{"formula": "UCo2GeSi", "sg": "I4mm", "xc": "DFT-r2SCAN", "ρ_calc [g/cm³]": 9.86, "formation energy with respect to competing phases [meV atom⁻¹]": 1, "crystal binding energy relative to isolated atoms [eV/atom]": 5.21, "D(EF) [per eV per atom]": 0.52}
{"formula": "rhombohedral AlSr3Li4P2", "sg": "R3m", "xc": "DFT-r2SCAN", "ρ_calc [g/cm³]": 2.60, "crystal binding energy relative to isolated atoms [eV/atom]": 2.85, "D(EF) [per eV per atom]": 0.317}
{"formula": "rhombohedral NiCuO3", "sg": "R-3", "xc": "DFT-r2SCAN", "ρ_calc [g/cm³]": 6.19, "formation energy with respect to competing phases [meV atom⁻¹]": 23, "crystal binding energy relative to isolated atoms [eV/atom]": 4.25, "D(EF) [per eV per atom]": 0.35}
{"formula": "orthorhombic AlTcGe", "sg": "Fdd2", "xc": "DFT-r2SCAN", "ρ_calc [g/cm³]": 7.74, "formation energy with respect to competing phases [meV atom⁻¹]": 22, "crystal binding energy relative to isolated atoms [eV/atom]": 5.01}
{"formula": "alpha-quartz SiO2", "sg": "P3221", "xc": "r2SCAN+rVV10", "ρ_calc [g/cm³]": 2.71, "formation energy with respect to competing phases [meV atom⁻¹]": -418, "crystal binding energy relative to isolated atoms [eV/atom]": 6.56, "expt.": "density = 2.65 g/cm³ (β-quartz (low-temperature, trigonal), 298 K), cohesive energy = 1851 kJ/mol (quartz, 0 K)"}
{"formula": "RaSrNi2Si2", "sg": "Pmc21", "xc": "DFT-r2SCAN", "ρ_calc [g/cm³]": 5.59, "formation energy with respect to competing phases [meV atom⁻¹]": 26, "crystal binding energy relative to isolated atoms [eV/atom]": 4.11, "D(EF) [per eV per atom]": 0.61}
{"formula": "orthorhombic Pd8La2B", "sg": "Amm2", "xc": "DFT-r2SCAN", "ρ_calc [g/cm³]": 9.69, "formation energy with respect to competing phases [meV atom⁻¹]": 23, "crystal binding energy relative to isolated atoms [eV/atom]": 4.92, "D(EF) [per eV per atom]": 0.37}
{"formula": "double perovskite BiNaCs2Cl6", "xc": "r2SCAN+rVV10", "ρ_calc [g/cm³]": 3.78, "formation energy with respect to competing phases [meV atom⁻¹]": -12, "crystal binding energy relative to isolated atoms [eV/atom]": 3.25}